First-principles data

compound	space group	case	theory	remark	result	measured
Mg3Cu8In	Cm	Li substituting for Cu (site 1 of 4), 1 in 24	PET-OMat-S (machine-learned potential)	-	substitution energy E_sub -0.13 eV	-
rhombohedral Mg1 Te1	R-3m	-	HSE06+D3(BJ)	-	computed maximum gap around the Fermi energy 2.823 eV; computed E_gap (HOMO-LUMO) 2.823 eV	Mg1 Te1 (phase not stated): band gap 3.6 eV
trigonal ordered HgS0.75Se0.25	P3m1	Sb atom occupying a Se lattice site (site 2 of 2), substitution level 1/6	DFT-r2SCAN	doubtful: the moment doesn't fit the electron count, so bands are partly filled on this k-mesh	net spin magnetization integrated over the cell 0.757 μ_B; largest atomic spin magnetic moment 0.150 μ_B	-
tetragonal Ag1 Co2 Cu1(100)	I4/mmm	7.1 Å thick film	EAM (force field)	-	γ_surf 1.49 J m⁻²	-
orthorhombic ordered LaGa0.5Al2.5(010)	Amm2	9.9 Å thick film	DFT-HSE06	-	workfunction 3.45 eV	-
D022 NbPd3	I4/mmm	Na substituting for Pd (site 1 of 2), 1 in 27	DFT-r2SCAN	-	a-axis length 3.921 Å; c 7.992 Å; average of the 12 shortest interatomic distances from the doping site 2.821 Å; lattice volume change on a per-atom basis 0.616 %	-
Sc6P2As3Sb	P-1	Ge substituting for As (site 1 of 2), 1 in 9	DFT-PBEsol	-	substitution energy E_sub 1.58 eV	-
trigonal Pb2 Sr1 Te3(11-20)	P-3m1	11.5 Å thick film	DFT-HSE06	-	electron affinity (EA) 3.32 eV	-
monoclinic Br1 Co1 S1	C2/m	-	MACE-MPA-0 (machine-learned potential)	doubtful: it includes the strain energy of another functional's geometry	ΔHf -0.43 eV per atom	-
cubic Ir2 Zn1 Zr1	Fm-3m	Au atom occupying an Ir lattice site, substitution level 1/16	r2SCAN+SOC	-	substitution energy E_sub 1.12 eV	-
cubic Al16 Rh7 Ti6	Fm-3m	-	optB88-vdW	-	electronic DOS in a window of about ±0.4 eV centered on the Fermi energy 0.573 states/eV per atom	-
monoclinic C3 N2 Ti8	C2/m	neutral Ti vacancy defect (next to 2 C and 1 N), 26-atom supercell, elemental reference states	r2SCAN+rVV10	-	formation energy 4.10 eV	-
Zr2RuGa3	P63/mmc	neutral Zr vacancy, 36-atom cell	DFT-PBEsol	-	electronic DOS in a window of about ±0.4 eV centered on the Fermi energy 0.633 states/eV per atom	-
orthorhombic Cu1 Pd1 Sn4	Fmmm	-	DFT-PBEsol	-	a-axis length 9.286 Å; lattice parameter b 9.292 Å; c 11.59 Å	-
orthorhombic Ba4 Ge1 P1	Fddd	Sb atom occupying a Ge lattice site, substitution level 1/4	DFT-PBEsol	-	electronic DOS in a window of about ±0.4 eV centered on the Fermi energy 0.660 states/eV per atom	-
hexagonal In3 Pd2 Pt1 U3	P-6	-	DFT-r2SCAN	-	ΔHf -0.59 eV per atom	-